r²SCAN run on Ba2Pd4AlSn [P-3m1] finished: mean Bader basin volume V_Bader of Ba = 29.0 Å^3, mean Bader basin volume V_Bader of Pd = 25.5 Å^3, mean Bader basin volume V_Bader of Al = 15.1 Å^3, mean Bader basin volume V_Bader of Sn = 25.2 Å^3
r²SCAN run on La2ZrO5 [Pnma] finished: mean Bader basin volume V_Bader of La = 18.9 Å^3, mean Bader basin volume V_Bader of Zr = 10.7 Å^3, mean Bader basin volume V_Bader of O = 15.4 Å^3
r2SCAN+rVV10 run on CsTbSiS4 [P212121] finished: mean Bader basin volume V_Bader of Cs = 38.0 Å^3, mean Bader basin volume V_Bader of Tb = 16.2 Å^3, mean Bader basin volume V_Bader of Si = 5.3 Å^3, mean Bader basin volume V_Bader of S = 31.3 Å^3
r²SCAN run on SnIn₃Ba₂ [Pmm2] finished: mean Bader basin volume V_Bader of Ba = 31.7 Å^3, mean Bader basin volume V_Bader of In = 36.9 Å^3, mean Bader basin volume V_Bader of Sn = 41.1 Å^3